First-principles data

## RuIrCo [P3m1], +1% uniaxial strain along [11-20]
PET-OMat-S (machine-learned potential) results
volume: 13.3 Å³ per atom

## Hf2SrBaO6 [P4/mmm, #123], (001)-plane biaxial strain: -0.75%
PBEsol results
volume: 13.8 Å³ per atom